Simulation summary

Calculations on InGaZnO4:Ta (R3m) at a doping concentration of 7.7×10²⁰ cm⁻³ (6.25% of Ga replaced) (Ga/Zn layer-ordered crystal, periodic neutral dopants, pristine r2SCAN cell, no SOC) with TASK on r2SCAN geometries (remark: not checked against measurements) yield a mean energy of the third-lowest Ta d level in the conduction band (above the valence band edge) of 5.02 eV, a bottom of the third-lowest Ta d level in the conduction band (above the valence band edge) of 4.96 eV, a top of the third-lowest Ta d level in the conduction band (above the valence band edge) of 5.11 eV, a filling of the third-lowest Ta d level in the conduction band of 0.0 % and a share on Ta of the third-lowest Ta d level in the conduction band of 56 %. Calculations on the intermediate in the aqueous cleavage of the Ge-Ge bond of GeH3-GeH3 (a cluster model of germanium) by HF2⁻ (3 further explicit waters, etchant at 1 mol/L, direct path with no adduct; at this point: with the bond broken and a new group on the center) with ωB97M-V/SMD//B3LYP-D4 yield a Wiberg bond index (WBI) for the Ge-Ge bond to the departing group of 0.09, an IAO charge on the central Ge atom of 0.79 e, an IAO charge on the leaving Ge of -0.31 e and a WBI(Ge–F, new bond) of 0.47. Calculations on an adlayer of TiCp on Si/Ti-terminated C54-TiSi2(131) (axes a < b < c) (in-plane cell area 1.11 nm²) with rev-vdW-DF2 yield a Φ(θ = 0.9 nm⁻²) of 4.02 eV, a Δq_Bader per adsorbate (mean, negative for electron gain) at 0.9 nm⁻² of 0.59 e, a Φ(θ = 1.8 nm⁻²) of 3.78 eV, a Δq_Bader per adsorbate (mean, negative for electron gain) at 1.8 nm⁻² of 0.52 e, a Φ(θ = 2.7 nm⁻²) of 3.54 eV and a Δq_Bader per adsorbate (mean, negative for electron gain) at 2.7 nm⁻² of 0.45 e. With rev-vdW-DF2, we obtain for the reaction Ru(dmbd)(CO)3* → Ru(dmbd)(CO)2* + CO* on Ru(0001) precovered with 3.8 NH per nm² (1.59 nm² cell, dmbd: 2,3-dimethylbutadiene) (remark: this method missed its lab check on clean surfaces' barriers; it binds differently on the clean surface) a transition-state energy relative to that on the clean surface, both referenced to the gas phase of 0.71 eV. Calculations on gaseous Si(NCO)3⁻ (singlet, anion of: tris(isocyanato)silicon) with ωB97X-D3(BJ) yield a zero point energy (ZPE) of 1.114 eV. With transition-state theory on optB88-vdW//r2SCAN+rVV10, we obtain for bis(tert-butylimido)bis(dimethylamido)molybdenum adsorbed on a full inhibitor layer of bis(dimethylamino)dimethylsilane (bound by SiMe2(NMe2)2 → SiC4H12N* + C2H6N*; 1.1 per nm²), less one molecule per cell, on clean (100) surface of TiN (A = 1.78 nm² per cell) (remark: not checked against measurements; with estimated vibrations) an activation energy for molecular desorption from the Arrhenius equation at 250 °C of 3.40 eV, a log10 of the rate coefficient for molecular desorption in s⁻¹ at 150 °C of -16.3, a log10 of the rate coefficient for molecular desorption in s⁻¹ at 250 °C of -8.5 and a log10 of the rate coefficient for molecular desorption in s⁻¹ at 350 °C of -3.3. Calculations on the 24 Zn atoms in amorphous indium gallium zinc oxide with an atomic ratio of In:Ga:Zn = 1:3:2 (non-defective cell, melt-quench realization 4) with DFT-r2SCAN (remark: not checked against measurements; a learned potential made the glass) yield a Zn 1s XPS binding energy shift from the all-Zn average (initial-state approximation, mean of the 20 sites coordinated to 4 O) of 0.02 eV and a Zn 1s XPS binding energy shift from the all-Zn average (initial-state approximation, mean of the 4 sites coordinated to 5 O) of -0.08 eV. Calculations on H on O's site in HfZrO4 in P-1 (an ordered alloy, on the 2i site with 1 Hf + 2 Zr + 1 O neighbours at a mean 2.20 Å) with DFT-HSE06 (remark: this charge state isn't settled) yield a minimum H–Hf interatomic distance in charge state -2 of 1.97 Å and a displacement of H from the lattice site in charge state -2 of 1.32 Å. Calculations on the intrinsic I_1 fault on the (0001) plane in Hf (hafnium) in #194 (ε_∥ = −2% (biaxial, in-plane, tension positive)) with DFT-r2SCAN (remark: rough) yield a normal displacement across the fault (positive for expansion) of 0.05 Å. Calculations on an interstitial Ca atom in sp²-bonded a-BN (charge state q = 0, arithmetic mean over cells) with PBEsol on r2SCAN geometries (remark: not checked against measurements; the glass is a bond-switching model; the guest binds to a flaw of the glass in some cells; a lower path may be missing) yield a migration barrier over 10 Å from the lowest-energy site of 2.74 eV. Calculations on the gas-phase dissociative ionization e⁻ + AlEt2 → AlEt + C2H5⁺ + 2 e⁻ with B2GP-PLYP-D3(BJ)//ωB97X-D3(BJ) (remark: not checked against measurements) yield a thermochemical threshold at 0 K of 9.73 eV. Calculations on an O vacancy near the interface of a Hf0.5Zr0.5O2 and SiO2 bilayer on Si(001), Hf0.5Zr0.5O2 outermost (0.1 Å into the amorphous Hf0.5Zr0.5O2 from interface 2, the first interface of SiO2 with Hf0.5Zr0.5O2, total charge 0, reaction: the O vacancy + H2 → 2 H on its cations) with HISS (remark: one path at one site in one model; an end point may not be fully relaxed; not checked against measurements) yield an activation barrier in the forward direction of 0.27 eV, a barrier height for the reverse reaction of 2.27 eV and a reaction energy, ΔE of -2.00 eV.